Computed values

## lead cadmium sulfide PbCdS2 (P3m1, #156)
rVV10 results
remark: without LO-TO splitting
highest phonon wavenumber at q = 0 (without LO–TO splitting): 316 cm-1

## Hf3S4Te2 (P3m1, #156)
LDA results
remark: doubtful: it includes the strain energy of another functional's geometry
heat of formation: -1.38 eV atom⁻¹

## ZrTaNb2Ge2 (P4mm)
r2SCAN results
mean atomic volume: 17.8 Å³/atom

## Re-Al-Sn compound ReAlSn (I4mm, #107)
SOGGA results
remark: doubtful: the gap is so narrow that the bands may be inverted
m_e*: 0.39 m0

## Sr-Ca-Pt-Zn compound SrCaPt3Zn (R3m, #160), at p = 10 GPa
PBEsol results
minimum optical phonon frequency ω_min at the Γ point (imaginary modes negative): 80.13 cm-1

## GaAl4PSb4 (R3m, #160), biaxially strained by +3% in the (0001) plane, cell otherwise fixed
HSEsol results
computed minimum direct band gap: 0.575 eV

## Zr-Sn compound Zr2Sn (I4/mmm, #139)
PET-OMAD-S (machine-learned potential) results
heat of formation: -0.48 eV atom⁻¹

## Mg-Sc-Cd-Zn compound Mg2Sc2Cd3Zn (P-4m2, #115)
r2SCAN results
mean atomic volume: 20.1 Å³/atom

## HfPt2S6 (R-3)
rev-vdW-DF2 results
minimum optical phonon frequency ω_min at the Γ point (imaginary modes negative): -54.09 cm-1

## Nb-V-In compound NbV2In (P4/mmm, #123)
LDA results
density of states within about 0.4 eV of the Fermi energy: 0.855 states/eV per atom
mixing energy relative to Nb3In and V3In in the P4/mmm structure: 39.20 meV per atom

## CaAu2AgZn2 (P-3m1)
WC results
mean atomic volume: 18.8 Å³/atom

## antiperovskite Sc3InN (Pm-3m, #221), -3.6% uniaxial deformation along [110]
r2SCAN results
remark: without LO-TO splitting
highest phonon wavenumber at q = 0 (without LO–TO splitting): 517 cm-1